First-principles data

Formula, Space group, System, Method, Remark, Result
YCo2B2, No. 139, r2SCAN-relaxed structure, PBEsol + Boltzmann transport with a constant mean free path, the same calculation in r2SCAN missed its lab check, ordinary weak-field Hall coefficient at 295 K (negative if electron-like) (field along a) 1.58 ×10⁻¹⁰ m³/C; ordinary weak-field Hall coefficient at 295 K (negative if electron-like) (field along c) 3.21 ×10⁻¹⁰ m³/C; ordinary weak-field Hall coefficient at 295 K (negative if electron-like) (averaged over directions) 2.12 ×10⁻¹⁰ m³/C
Hf3Ni7, No. 2, "structure optimized with r2SCAN, axes chosen so that c > b > a", PBEsol + Boltzmann transport with a constant relaxation time, the same calculation in r2SCAN missed its lab check on Hall coefficients for a constant mean free path, ordinary weak-field Hall coefficient at 295 K (negative if electron-like) (averaged over directions) 3.82 ×10⁻¹⁰ m³/C
beta′-TaRu, -, r2SCAN-relaxed structure, PBEsol + Boltzmann transport with a constant mean free path, the same calculation in r2SCAN missed its lab check; the lattice has imaginary phonons at 295 K in one or more functionals; the mean Hall coefficient's sign depends on the scattering that is assumed, ordinary weak-field Hall coefficient at 295 K (negative if electron-like) (field along a) -0.359 ×10⁻¹⁰ m³/C; ordinary weak-field Hall coefficient at 295 K (negative if electron-like) (field along c) -0.764 ×10⁻¹⁰ m³/C; ordinary weak-field Hall coefficient at 295 K (negative if electron-like) (averaged over directions) -0.494 ×10⁻¹⁰ m³/C
BaAg2, No. 191, r2SCAN-relaxed structure, r2SCAN+SOC + Boltzmann transport with a constant relaxation time, the same calculation in r2SCAN missed its lab check on Hall coefficients for a constant mean free path, ordinary weak-field Hall coefficient at 295 K (negative if electron-like) (field along a) -4.36 ×10⁻¹⁰ m³/C; ordinary weak-field Hall coefficient at 295 K (negative if electron-like) (field along c) -4.82 ×10⁻¹⁰ m³/C; ordinary weak-field Hall coefficient at 295 K (negative if electron-like) (averaged over directions) -4.51 ×10⁻¹⁰ m³/C
CaPtSi, No. 198, r2SCAN-relaxed structure, LAK + Boltzmann transport with a constant relaxation time, the same calculation in r2SCAN missed its lab check on Hall coefficients for a constant mean free path, ordinary weak-field Hall coefficient at 295 K (negative if electron-like) 11.8 ×10⁻¹⁰ m³/C
L12 Pt3Sn, -, r2SCAN-relaxed structure, HSE06 + Boltzmann transport with a constant relaxation time, the same calculation in r2SCAN missed its lab check on Hall coefficients for a constant mean free path; the lattice has imaginary phonons at 295 K in one or more functionals; the mean Hall coefficient's sign depends on the scattering that is assumed, ordinary weak-field Hall coefficient at 295 K (negative if electron-like) -9.18 ×10⁻¹⁰ m³/C
Nb5Cu4Si4, No. 87, r2SCAN-relaxed structure, r2SCAN+SOC + Boltzmann transport with a constant relaxation time, the same calculation in r2SCAN missed its lab check on Hall coefficients for a constant mean free path, ordinary weak-field Hall coefficient at 295 K (negative if electron-like) (field along a) 0.946 ×10⁻¹⁰ m³/C; ordinary weak-field Hall coefficient at 295 K (negative if electron-like) (field along c) -12.9 ×10⁻¹⁰ m³/C; ordinary weak-field Hall coefficient at 295 K (negative if electron-like) (averaged over directions) -3.68 ×10⁻¹⁰ m³/C
La2Ni5B4, No. 12, "structure optimized with r2SCAN, axes chosen so that a > c > b", PBEsol + Boltzmann transport with a constant mean free path, the same calculation in r2SCAN missed its lab check; so anisotropic that a polycrystal's value can lie far from the mean, ordinary weak-field Hall coefficient at 295 K (negative if electron-like) (averaged over directions) -0.218 ×10⁻¹⁰ m³/C